## AsCsSc2Te3Th (R3m)
DFT-r2SCAN results
modulus of rigidity (G): 25 GPa
Young's modulus E: 63 GPa